Sc8CAs3S3 (R-3m), Ge substituting for As, 1 in 6 | r²SCAN+D3(BJ)-ATM (remark: doubtful: it includes the strain energy of another functional's geometry) | substitution energy: 1.50 eV
Ag4Cu5 (Cm, no. 8), palladium-on-copper substitution (Pd(Cu)) (site 2 of 5), 1 in 20 | r²SCAN+rVV10 (remark: doubtful: it includes the strain energy of another functional's geometry) | substitution energy: -0.46 eV